## YPdBC (P4/nmm), neutral B on the C site, 32-atom cell
EV93 results
DOS within ~0.4 eV of EF: 0.216 states/eV per atom